DFT results

Compound & Space group & Case & Functional & Remark & Work function φ [eV] \\
\hline
Ca-Mg-Ag compound CaMg5Ag2 & Immm, No. 71 & (010) surface, thickness t = 4.3 Å & r2SCAN meta-GGA & - & 3.34 \\
As2S2Se & - & Pb incorporated on the As sublattice (site 2 of 2) in a sheet, substituted fraction x = 1/8 & r2SCAN meta-GGA & doubtful & 5.98 \\
Au6Ag5Sn & - & (010) film, about 9 Å thick ({11-20} on the underlying hexagonal axes), with Pd for the outermost Ag & r2SCAN meta-GGA & - & 4.87 \\
Fe-Co compound Fe4Co3 & I4/mmm, No. 139 & (001) surface, thickness t = 9.8 Å & DFT (PBEsol) & - & 4.09 \\
indium gallium telluride (In3Ga2Te5) & I4/mmm, No. 139 & (110) surface, thickness t = 9.1 Å & r2SCAN+SOC & - & 4.66 \\
Zr-Nb-Bi compound Zr2NbBi & P4/mmm, No. 123 & (110) surface, thickness t = 7.8 Å & DFT (PBEsol) & - & 4.10 \\
Rh-Ni-Cu-Ga compound RhNiCuGa & F-43m, No. 216 & (110) surface, thickness t = 6.1 Å & DFT (PBEsol) & - & 4.97 \\
barium cobalt boride (BaCo2B2) & I4/mmm, No. 139 & (100) surface, thickness t = 12.6 Å & r2SCAN+rVV10 & - & 3.49 \\